Simulation summary

## Se1 Te1 Zr1 (space group C2/m, No. 12)
r²SCAN+D3(BJ) results
length of lattice vector a: 14.48 Å
unit cell dimension b: 3.891 Å
unit-cell edge length c: 6.729 Å
mass density: 5.791 g/cm^3
mean nearest-neighbour (NN) spacing: 2.754 Å
β (conventional cell): 115.7 °

## Al1 As1 S4 (space group I-4, No. 82)
r²SCAN+D3(BJ)-ATM results
conduction-band effective mass: 0.68 mₑ

## Ge2 S1 Se2 Sn1 (space group P3m1, No. 156)
LAK results
computed widest band gap in the vicinity of the Fermi level: 0.390 eV
computed energy gap between occupied and unoccupied states: 0.390 eV

## Br2 Cl2 I2 Rb2 Te1 (space group C2/m, No. 12)
TASK results
harmonic average of the effective mass of holes over crystal directions: 1.217 mₑ